Calculated properties

According to r2SCAN+rVV10, the reaction O-H* + MoCl5 → O-MoCl4* + HCl at a full inhibitor layer of aniline (bound by aniline + OH* → C6H6N* + H2O; 4.2 per nm²), less one molecule per cell, on a-HfO₂ with an OH site density of 6.7 sites/nm² (supercell area of 1.19 nm²) (remark: one patch of a glass that a learned potential made) has a r‡(H–Cl) for the reacting atoms of 1.61 Å, a shorter active Mo-O distance in the transition state of 2.01 Å, a longer reacting Mo-O distance at the transition state of 2.11 Å, a r‡(O–H) for the reacting atoms of 1.13 Å and a r‡(Mo–Cl) for the reacting atoms of 3.28 Å.

At the RPBE + defect scattering theory level, Mg on Ni's site in NiSi (Pnma) (remark: not checked against measurements) shows an average residual resistivity per at.% over crystal directions, dilute limit of 13.7 μΩ cm per at.%.

At the LAK on r2SCAN geometries level, an H atom (neighbours Ga at 1.90 Å (which has 4 O), In at 2.01 Å (6 O); nearest O at 2.42 and 2.50 Å) at interstitial H (charge -1; as H on metal; nearest metals Ga at 1.9 Å, In at 2.0 Å, Zn at 2.5 Å, In at 3.0 Å and In at 3.1 Å) in amorphous 2:1:1 indium-gallium-zinc oxide (remark: such values missed their lab check, which had only other elements; a learned potential made the glass; usually not the lowest form at this charge) shows a quadrupolar coupling C_Q(²H) of 0.032 MHz and a ηQ of 0.69.

At the scalar-relativistic r2SCAN level, a neutral N atom interacting with a neutral Se atom in vacuum (lowest state identified, spin-unrestricted SCF) shows a net number of unpaired spins at a separation of 0.9 Å of 1, a net number of unpaired spins at a separation of 1 Å of 1, a net number of unpaired spins at a separation of 1.1 Å of 1, a net number of unpaired spins at a separation of 1.2 Å of 1, a net number of unpaired spins at a separation of 1.3 Å of 1 and a net number of unpaired spins at a separation of 1.4 Å of 1.

At the PBE0-D3(BJ)//ωB97X-D3(BJ) level, the gas-phase dissociative ionization e⁻ + HfCl3(SMe) → HfCl2(SMe)⁺ (rearranged) + Cl + 2 e⁻ (remark: not checked against measurements) shows a minimum energy thermochemically required for the reaction at 0 K of 12.41 eV.

According to HSE06-D3(BJ)//r2SCAN+rVV10, the etch step *AlF3 + HCl(g) → *AlF3-Cl + H (on 1 O) (HCl splitting its H-Cl bond) on fluorinated α-Al2O3(1-102), with 8.2 terminal F and 8.2 bridging F per nm² (in-plane cell area of 1.22 nm²) (remark: not checked against measurements; a higher saddle may lie on the way; a lower path may exist; a surface atom is also pulled from its site; the saddle covers only a later part of the step; the surface is metastable, as it has a lower form) has an activation energy from the adsorbed state of 2.17 eV, a relative TS energy (separated reactants = 0) of 1.97 eV and an effective barrier (largest energy rise from an earlier to a later state along the pathway) of 2.17 eV.

At the r2SCAN+rVV10 level, the reaction Ga-O + H2 → Ga-H + H-O of one molecule with one Ga-O bond in non-crystalline InGaZnO₄ (at one 2.11 Å bond picked as typical, with the attacked Ga bonded to 5 O, and the leaving O to 1 Zn, 2 In and 1 Ga at angles of 98°, 110° and 139° to the bond, in the product) (remark: a learned potential made the glass; other bonds change too; reducing the cations instead may be far more favourable) shows a net atomic charge on the attacked Ga (Bader) of 1.79 e, an AIM charge on the departing oxygen atom of -1.30 e, a Bader charge q of the attacking H from the incoming molecule of -0.39 e and a q_Bader(transferred H) of 0.64 e.

At the ωB97M-V/SMD//B3LYP-D4 level, the aqueous cleavage of the Si-F bond of Si(SiH3)3-F (a cluster model of silicon after a halogen's etch) by water (helped by NH4⁺) (explicit solvation by 3 extra waters, 1 molar etchant, direct channel, not via an adduct) (remark: this method missed its lab check) shows a Gibbs free energy of the reactant complex relative to the separated reactants at 25 °C of 25.1 kJ/mol, a ΔG‡ relative to separated reactants (Si–O forming, Si–F breaking, 4 H transfers, 25 °C) of 80.1 kJ/mol and a free energy of the product complex with respect to the isolated reactants at 25 °C of 40.5 kJ/mol.

At the optB88-vdW//r2SCAN+rVV10 level, MoO2Cl2 adsorbed on clean W(110) (supercell area of 1.13 nm²) (remark: not checked against measurements; the adsorbed molecule has a nearly broken bond) shows an E_ads of the molecule (negative = bound) of -4.55 eV.

According to r2SCAN-D4//rev-vdW-DF2, solid Sr(C9H23N3)(C2H12B2N)2 (C9H23N3 has SMILES CN(C)CCN(C)CCN(C)C, C2H12B2N has SMILES [BH3-][N+]([BH3-])(C)C) (molecular crystal, space group P21/c, 4 formula units per primitive cell, hypothetical packing copied from the Ba analogue) (remark: the same calculation in rev-vdW-DF2 missed its lab check on differences between like compounds) has a vibrationless sublimation energy Δ_subE at 0 K of 130.7 kJ/mol, a heat of sublimation at 298 K (approximated as static energy − 2RT) of 125.7 kJ/mol and a ΔE_disp (D4 part of the static sublimation energy) of 77.2 kJ/mol.

According to HSE06-D3(BJ)//r2SCAN+rVV10, a neutral Al atom on Si's site in clean Si(001)-2×1 covered by a two-atomic-layer Ge overlayer (surface supercell of 2.36 nm²) (remark: r2SCAN+rVV10 missed its lab check; includes a rearrangement of the surface; its electronic state is in doubt) has a segregation energy to the 3rd atomic layer from the 9th, under a dimer row (negative = energetically favored) of -0.70 eV.

According to rev-vdW-DF2, CH₂NC* → CH₂* + CN* over the Si-terminated (011) facet of IrSi (b < a < c) (remark: not checked against measurements) has a reaction energy relative to isolated adsorbed species, without coadsorbate interactions of 0.23 eV.